Simulation summary

Compound  Case  Method  Remark  Change in work function on coating [eV]
bare Ru(0001) surface  ordered monolayer of the phosphonic acid C12H27O3P (R-PO(OH)2 → RPO3H* + ½ H2, R = dodecyl), 4.54 molecules per nm², 2 per cell  optB88-vdW on rev-vdW-DF2 geometries  this kind of calculation missed its lab check; such changes were mostly too negative; noisy by about 0.05 eV  -2.64